{"formula": "LiAg3Ir2O6", "sg": "C2/m", "xc": "r2SCAN meta-GGA", "solar absorptance of an opaque sample [%]": 72, "daylight transmission at 10 nm thickness [%]": 51, "width of the hyperbolic region [eV]": 0.00, "interband ε2 averaged over 800–2500 nm": 6.2}
{"formula": "C14H16AlNS2", "sg": "P-1", "xc": "r2SCAN+rVV10", "valence-band hole effective mass at an angle of 2° to a [mₑ]": 3.2, "hole effective mass at 2 degrees from the direction perpendicular to the ab plane [mₑ]": 10, "hole effective mass along b* [mₑ]": 47}
{"formula": "NiCu3", "sg": "P-6m2, #187", "xc": "r2SCAN meta-GGA", "average volume per atom [Å^3/atom]": 11}
{"formula": "Ba2CuUS5", "sg": "Cmc21, #36", "xc": "r2SCAN+rVV10", "mean Bader atomic volume of barium [Å3]": 25.9, "mean Bader atomic volume of copper [Å3]": 13.6, "mean Bader atomic volume of uranium [Å3]": 18.7, "mean Bader atomic volume of sulfur [Å3]": 28.8}
{"formula": "Cu2CoGa", "sg": "P4/mmm, #123", "xc": "r2SCAN + spin-orbit coupling", "orbital moment per Co atom (M ∥ c) [μB]": 0.062, "μ_orb of Co (spins ∥ a) [μB]": 0.063}
{"formula": "Sr2Ag3AuAl4", "sg": "P-4m2, #115", "xc": "r2SCAN meta-GGA", "Sr-site Vzz [×10²¹ V/m²]": 1.20, "EFG asymmetry parameter η at the Sr site": 0.10, "unsigned quadrupole coupling constant (QCC) of Sr [MHz]": 8.85, "highest zero-field quadrupole resonance frequency of the Sr nuclei [MHz]": 1.47}
{"formula": "Fe2ZrAl", "sg": "Fm-3m, #225", "xc": "r2SCAN meta-GGA", "ε″ (interband, 3 eV)": 17, "ε″ (interband, 5 eV)": 9.2}
{"formula": "La2Pd2AsP", "sg": "P-6m2, #187", "xc": "r2SCAN meta-GGA", "CIELAB lightness L*": 74, "a* (CIELAB colour)": 1, "b* value": 9, "colour coordinate C* (CIELAB)": 9}
{"formula": "Cs2SiSe4", "sg": "C2/m", "xc": "HSE06 hybrid DFT", "calculated band-gap energy [eV]": 2.9}
{"formula": "Ce2ZrSe5", "sg": "Pnma", "xc": "r2SCAN meta-GGA", "saturation magnetic polarisation Js [T]": 0.12}
{"formula": "WO2Br2", "sg": "Cc", "xc": "r2SCAN+rVV10", "calculated direct band gap with SOC [eV]": 1.26}
{"formula": "Y2BiGaS6", "sg": "P21/m, #11", "xc": "r2SCAN meta-GGA", "band gap Eg neglecting spin-orbit coupling (r2SCAN) [eV]": 2.30}